First-principles data

At the PBEsol level, Mg substituting for Sn (MgSn) in rutile SnO2 [P42/mnm] (-1 charge state with 1 unpaired e⁻) (remark: sensitive to a small gap between the defect's levels) shows an on-site force constant of Mg along the softest direction of 6.7 eV/Å², an intermediate principal on-site spring constant k_mid of magnesium of 8.4 eV/Å² and an on-site force constant of Mg along the stiffest direction of 11.3 eV/Å². According to PBEsol, Mg on C's site in 3C-SiC [F-43m] (neutral, Mg relaxed off the site, like an interstitial beside a vacancy) (remark: from a small supercell, whose images affect the defect strongly) has an on-site force constant of Mg along the softest direction of 13.2 eV/Å², an intermediate principal on-site spring constant k_mid of magnesium of 20.7 eV/Å² and an on-site force constant of Mg along the stiffest direction of 20.7 eV/Å². At the HSE06 level, interstitial Mg in rutile GeO2 [P42/mnm] (charge +2) shows an on-site force constant of Mg along the softest direction of 7.9 eV/Å², an intermediate principal on-site spring constant k_mid of magnesium of 18.9 eV/Å² and an on-site force constant of Mg along the stiffest direction of 41.1 eV/Å².